Formula	Space group	Functional	Result
Zr3RhPt2Al3 intermetallic	P-62m, hexagonal	r²SCAN	perceptual lightness L* 79; CIE 1976 a* coordinate -1; b* value 5; chroma C* 5
SrLaAgTe2Se	Cmcm, orthorhombic	r²SCAN+rVV10	electron effective mass m* 0.70 mₑ